Calculated properties

| compound | case | theory | remark | desorption energy [eV] |
|---|---|---|---|---|
| H-precovered InP(001)-(2×2), reaction site excepted | reaction CH3* → CH3(g) (desorption of a radical) at a surface P atom, one H on each dimer, a neighbouring P bears H, 1.39 nm² cell | r2SCAN+rVV10 | not checked against measurements | 2.96 |
| otherwise clean GaAs(001)-β2(2×4) | reaction H* → H(g) (desorption of a radical) at a surface As atom, a neighbouring As bears nothing, the dimer is a top one, 2.55 nm² cell | rev-vdW-DF2//r2SCAN+rVV10 | not checked against measurements | 1.82 |
| otherwise H-covered 4H-SiC(11-20) | reaction NH2* → NH2(g) (desorption of a radical) at a surface Si atom, H* on an C next to the site, 1.07 nm² cell | ωB97M-V//r2SCAN+rVV10 | not checked against measurements | 4.86 |
| otherwise H-covered GaN(0001) | reaction C2H5* → C2H5(g) (desorption of a radical) at a surface Ga atom, H on three top atoms in four, a neighbouring Ga bears H, 1.05 nm² cell | ωB97M-V//r2SCAN+rVV10 | not checked against measurements | 3.56 |
| otherwise H-covered 4H-SiC(0001) | reaction Cl* → Cl(g) (desorption of a radical) at a surface Si atom, a neighbouring Si bears H, 0.98 nm² cell | HSE06-D3(BJ)//r2SCAN+rVV10 | not checked against measurements | 4.96 |